[vdW-DF3-opt2] (100) orthorhombic Y2ScInN4 surface [Pmm2], 11.9 Å thick layer: CBM depth below vacuum = 2.74 eV
[HSE06] Ba2Cu2Cd2S5 [C2/m], (100) surface, 6.6 Å film: CBM depth below vacuum = 2.00 eV
[r2SCAN] GdZnPO [R-3m], (11-20) surface, 9.7 Å film: CBM depth below vacuum = 2.73 eV
[PBEsol] (11-20) rhombohedral Sn2Ge3SeTe4 surface [R3m], 4.3 Å thick layer: CBM depth below vacuum = 3.91 eV